Calculated properties

PBEsol run on AlIn7P7As (Pm, monoclinic), (001) in-plane biaxial strain of +1% finished: orientationally averaged effective hole mass (harmonic average) = 0.138 m_0, total energy per atom referenced to zero strain = 2.120 meV per atom, direction-averaged in-plane stress σ_ip (positive for tension) = 1.363 GPa
AM05 run on LaSiGeTaO8 (I-4m2, tetragonal), +1.5% (100) biaxial strain, out-of-plane dimension fixed (remark: doubtful) finished: orientationally averaged effective hole mass (harmonic average) = 0.957 m_0
PBE run on Al2GaInO6 (R3, rhombohedral), (0001) in-plane biaxial strain of +1.2% finished: orientationally averaged effective hole mass (harmonic average) = 2.395 m_0, total energy per atom referenced to zero strain = 3.631 meV per atom, direction-averaged in-plane stress σ_ip (positive for tension) = 5.118 GPa
PBEsol run on Ti2HfBa3O9 (P4/mmm, tetragonal) (remark: doubtful) finished: orientationally averaged effective hole mass (harmonic average) = 1.134 m_0
PBEsol run on MgZn2Te3 (P-4m2), +2.25% shear strain between [100] and [001] finished: orientationally averaged effective hole mass (harmonic average) = 0.285 m_0, total energy per atom referenced to zero strain = 1.065 meV per atom, shear component of the stress tensor = 0.505 GPa
PBE run on Sr2ZrTiO6 (Pmm2) (remark: doubtful) finished: orientationally averaged effective hole mass (harmonic average) = 1.463 m_0
LDA run on ordered Sn0.75Ge0.25O2 (C2/m, monoclinic), (010) in-plane biaxial strain of +4.5% finished: orientationally averaged effective hole mass (harmonic average) = 1.642 m_0
LDA run on Ag4ScKO4 (I-4m2, tetragonal), pressure: 5 GPa (remark: doubtful) finished: orientationally averaged effective hole mass (harmonic average) = 1.627 m_0
PBEsol run on AlGa3As3Sb (Cm, monoclinic), under uniaxial strain of +0.8% in the [001] direction (remark: doubtful: the gap is so narrow that the bands may be inverted) finished: orientationally averaged effective hole mass (harmonic average) = 0.073 m_0
PBE run on In4TeSe2S, 2D slab finished: orientationally averaged effective hole mass (harmonic average) = 0.262 m_0
PBEsol run on anatase TiO2 (I41/amd) finished: orientationally averaged effective hole mass (harmonic average) = 1.404 m_0; vs measured: hole mass = 0.8 m_e (anatase)
PBEsol run on GaSe (gallium monoselenide), 2D slab finished: orientationally averaged effective hole mass (harmonic average) = 3.221 m_0
GLLB-SC run on InYS2Cl2, 2D slab finished: orientationally averaged effective hole mass (harmonic average) = 1.327 m_0
GLLB-SC run on TiZrBa2O6 (P4/mmm, tetragonal), under uniaxial strain of -1% in the [001] direction (remark: doubtful) finished: orientationally averaged effective hole mass (harmonic average) = 1.627 m_0
PBEsol run on Zn4S2SeTe (P3m1, trigonal) finished: orientationally averaged effective hole mass (harmonic average) = 0.256 m_0
PBE+D3(BJ)+SOC run on InSe (indium(II) selenide), 2D slab, +0.75% in-plane biaxial strain finished: orientationally averaged effective hole mass (harmonic average) = 3.388 m_0
PBEsol run on Al2BiLaO6 (P-3m1, trigonal), lattice parameters set to LaYAl2O6 values finished: orientationally averaged effective hole mass (harmonic average) = 1.923 m_0
PBE+D3 run on In2GeSiO7 (Cm, monoclinic), (001) in-plane biaxial strain of +1.2% (remark: doubtful) finished: orientationally averaged effective hole mass (harmonic average) = 1.744 m_0
r2SCAN+rVV10 run on Ba3Mn2O8 (R-3m), +1.5% uniaxial strain along [0001] (remark: doubtful) finished: orientationally averaged effective hole mass (harmonic average) = 4.416 m_0
r2SCAN+D3(BJ) run on HfSSe (P3m1, trigonal), +3% (0001) biaxial strain, out-of-plane dimension fixed finished: orientationally averaged effective hole mass (harmonic average) = 0.311 m_0, total energy per atom referenced to zero strain = 20.58 meV per atom, direction-averaged in-plane stress σ_ip (positive for tension) = 4.486 GPa
PBEsol run on ordered Sc0.5Al0.5N (P4/mmm, tetragonal), strained +3% in shear between [100] and [001] finished: orientationally averaged effective hole mass (harmonic average) = 0.313 m_0, total energy per atom referenced to zero strain = 5.630 meV per atom, shear component of the stress tensor = 6.066 GPa
PBE run on NbCu3Se2S2 (Cmm2, orthorhombic), (001) in-plane biaxial strain of +0.5% finished: orientationally averaged effective hole mass (harmonic average) = 0.702 m_0, total energy per atom referenced to zero strain = 0.232 meV per atom, direction-averaged in-plane stress σ_ip (positive for tension) = 0.465 GPa
LDA run on cubic barium metatitanate (remark: doubtful: the differences between the cells may be largely numerical noise or rounding) finished: orientationally averaged effective hole mass (harmonic average) = 1.076 m_0
PBE run on proustite silver orthothioarsenite finished: orientationally averaged effective hole mass (harmonic average) = 0.647 m_0
PBE run on CuNaH2Te2 (Pccm, orthorhombic) finished: orientationally averaged effective hole mass (harmonic average) = 0.654 m_0
r2SCAN run on TiHfN2O (Cm, monoclinic), strained +3.38% in shear between [100] and [010] (remark: doubtful: the cells may differ in a second way, such as a distortion that only some of them made, so their differences needn't come from the stated change) finished: orientationally averaged effective hole mass (harmonic average) = 0.891 m_0
optB88-vdW run on GaTe, sheet finished: orientationally averaged effective hole mass (harmonic average) = 1.729 m_0
LDA run on Ge2Sc2Te5 (P-3m1, trigonal), under uniaxial strain of +3% in the [1-100] direction finished: orientationally averaged effective hole mass (harmonic average) = 0.631 m_0, total energy per atom referenced to zero strain = 5.629 meV per atom, uniaxial stress σ (positive in tension) = 2.201 GPa
LDA (VWN) run on La2GeI2 (R-3m, rhombohedral) (remark: doubtful) finished: orientationally averaged effective hole mass (harmonic average) = 0.401 m_0
PBE run on Ba2TiSnO6 (Amm2) (remark: doubtful) finished: orientationally averaged effective hole mass (harmonic average) = 1.191 m_0
PBEsol run on HfSnSiO6 (P1, triclinic) finished: orientationally averaged effective hole mass (harmonic average) = 3.760 m_0
LDA run on NbZrSrKO6 (F-43m, cubic) (remark: doubtful) finished: orientationally averaged effective hole mass (harmonic average) = 1.353 m_0